DFT results

SevenNet-0 (machine-learned potential) gives PbSi<sub>5</sub>C<sub>4</sub>Ge<sub>2</sub> (P3m1) a lowest optical phonon at the zone centre (negative if imaginary) of 19.01 cm⁻¹.

DFT-PBEsol gives AlZn (Fd-3m) (on the lattice of LiAl) a mean Fermi velocity of 13.35 10⁵ m/s, a Drude plasma energy (mean over directions) of 12.09 eV and a resistivity times mean free path, ρλ (mean over directions) of 5.301 10⁻¹⁶ Ω m².

PET-OMat-S (machine-learned potential) predicts that CoPt2Cu2 (R3m) (+3% uniaxial strain along [11-20]) has a volume of 13.6 Å³ per atom.

SevenNet-0 (machine-learned potential) predicts that Mo2Pt2Cu (I4mm) has a lowest optical phonon at the zone centre (negative if imaginary) of 62.79 cm⁻¹.

PBE+D3 predicts that PbSnNCl (R3m) has a density of states within about 0.2 eV of the Fermi level of 0.198 states/eV per atom.

DFT-PBE predicts that BaBr<sub>2</sub> (Fm-3m) (on the lattice of BaCl2) has a static permittivity of 6.6.

rVV10 predicts that ordered SnW<sub>0.5</sub>Mo<sub>0.5</sub>S<sub>4</sub> (Pmm2) has a lattice constant a of 3.430 Å, a lattice constant b of 11.73 Å, a lattice constant c of 6.469 Å, a density of 4.934 g/cm³, a mean distance to the nearest neighbour of 2.476 Å and a shortest distance from Sn to its first shell of neighbours of 2.695 Å.

DFT-PBE predicts that ordered Y<sub>2</sub>Ga<sub>0.5</sub>Al<sub>0.5</sub>As<sub>3</sub> (P3m1) (remark: doubtful: it includes the strain energy of another functional's geometry) has an energy of formation of -0.76 eV per atom.